First-principles data

compound	case	functional	remark	absolute IR intensity A per cell (E ∥ surface, both directions summed) [km/mol]
α-cristobalite SiO2(101) with 4.9 single silanols per nm²	band of the rock of CH3 bonded to C (mixed with the rock of CH2 bonded to C and O; the highest in wavenumber of 3 such; one mode per cell) at the reacting site after the step O-H* + SiMe3(OEt) → O-SiMe2(OEt)* + CH4, 1.6 nm² cell	GGA-PBEsol	not checked against measurements; the product may have lower forms; rough, from few k-points	7.3